Calculated properties

r2SCAN+rVV10 gives Cs3InSb2 [Ibam] a volume of 46.1 Å³/atom.